{"formula": "Si(100)-(2×1), with one Cl on each dimer atom", "case": "etch step (*Ge)(*Si)(*SiCl)SiCl + HCl(g) → (*Si)(*SiCl)SiCl2 + *GeH (HCl breaking the Si-Ge back bond; Ge in place of one of the site's Si neighbours), 1.18 nm² cell", "xc": "transition-state theory on RPBE//r²SCAN+rVV10", "remark": "r2SCAN+rVV10 missed its lab check on barriers", "log10 of the rate of passage through the TS in s⁻¹ per free site from the gas-phase reactant at 1 Torr and 25 °C": -35.4, "log10 of the rate of passage through the TS in s⁻¹ per free site from the gas-phase reactant at 1 Torr and 250 °C": -19.0, "log10 of the rate of passage through the TS in s⁻¹ per free site from the gas-phase reactant at 1 Torr and 600 °C": -10.1}
{"formula": "an α-In2Se3-type monolayer of Ga2S3", "case": "at -4% biaxial strain, relaxed from a polar start, fourfold metal below and sixfold above", "xc": "r2SCAN", "remark": "not checked against measurements", "lattice constant [Å]": 3.464, "geometric thickness (between the outermost planes of atomic centers) [Å]": 6.04, "height of the middle anion above the metals' mean [Å]": 0.308, "perpendicular 2D polarization P_⊥ (positive from bottom to top) [pC/m]": -14.88, "electric potential of the vacuum above relative to the vacuum below [V]": -1.680, "mean in-plane 2D stress (positive if tensile) [N/m]": -7.57}
{"formula": "rutile ZnF2", "sg": "P42/mnm", "xc": "optB88-vdW//rev-vdW-DF2", "remark": "not checked against measurements", "enthalpy of formation [eV/atom]": -2.48, "expt.": "formation enthalpy -764.4 kJ/mol (298 K, fluorine bomb calorimetry)"}
{"formula": "clean tungsten (110) surface", "case": "reaction Hf(NMe2)4 → C8H23HfN4* + H* (by C-H scission; Hf(NMe2)4 = tetrakis(dimethylamido)hafnium) at a full inhibitor layer of trimethylamine (bound by NMe3 → C3H8N* + ½ H2; 3.4 per nm²), supercell area 1.48 nm², p_gas = 10 Pa", "xc": "transition-state theory on optB88-vdW//r²SCAN+rVV10", "remark": "not checked against measurements; an unconfirmed saddle; the inhibitors move aside, over an unknown barrier; with estimated vibrations", "Arrhenius E_a of the reaction from the adsorbed state at 250 °C [eV]": 0.93, "log10 k_fwd (k_fwd in s⁻¹, adsorbed reactant) at 250 °C": -0.4, "log10(k_−1/s⁻¹) for the reverse step at 250 °C": 11.5, "log10 γ (γ = reaction probability per collision) at 250 °C": -12.3}
{"formula": "pair of neutral S and Mo atoms in vacuum", "case": "lowest-energy state found, classical scattering from the repulsive branch, as a function of c.m. collision energy", "xc": "scalar-relativistic PBE0", "remark": "not checked against measurements", "diffusion cross section at 100 eV [Å²]": 3.82, "diffusion cross section at 300 eV [Å²]": 2.36, "diffusion cross section at 1000 eV [Å²]": 1.18, "diffusion cross section at 3000 eV [Å²]": 0.568}
{"formula": "β-Ga2O3", "sg": "C2/m", "case": "Si on Ga's site, tetrahedral Ga site, charge +1, no free-carrier scattering, 1e20 defects/cm³", "xc": "PBEsol (partly with r²SCAN force constants) + T-matrix and Boltzmann transport", "remark": "the same calculation in r2SCAN missed its lab check on dopants that give free carriers; the defect's scattering is probably a little low", "mean phonon-defect scattering rate at 1.5 THz (force-constant perturbation only) [ns⁻¹]": 1.0, "mean phonon-defect scattering rate at 2 THz (force-constant perturbation only) [ns⁻¹]": 8.7, "mean phonon-defect scattering rate at 3 THz (force-constant perturbation only) [ns⁻¹]": 40, "mean phonon-defect scattering rate at 4 THz (force-constant perturbation only) [ns⁻¹]": 52, "mean phonon-defect scattering rate at 6 THz (force-constant perturbation only) [ns⁻¹]": 58}
{"formula": "a 3-atom Mo cluster on bare GaN(10-10)", "case": "unreacted with the surface", "xc": "PBEsol", "remark": "the same calculation in r2SCAN+rVV10 missed its lab check; rests on an intact structure that is metastable against reacting with the surface", "energy of the heaped or upright form less the flat-lying form [eV]": 0.94}
{"formula": "amorphous In-Ga-Zn oxide (In:Ga:Zn = 3:1:2)", "case": "In atom (neighbours O at 2.11, 2.13, 2.30, 2.32 and 2.33 Å; H at 1.82 Å; nearest metal Zn at 3.03 Å; 1.82 Å from the defect) at an O vacancy holding two H (charge 0; as two H on metals; the missing O was bonded to 4 In; nearest metals In at 1.9 Å, In at 2.2 Å, In at 2.4 Å, In at 2.4 Å and Ga at 3.4 Å)", "xc": "LAK on r²SCAN geometries", "remark": "such values missed their lab check, which had only other elements; a learned potential made the glass; the sign means little, as η is near 1", "indium-115 quadrupolar coupling C_Q [MHz]": 280, "quadrupole asymmetry parameter η": 0.92}